Calculated properties

| compound | space group | theory | shear modulus μ [GPa] | elastic modulus (E) [GPa] |
|---|---|---|---|---|
| BaTe2 | I4/mcm | r2SCAN+rVV10 | 18 | 46 |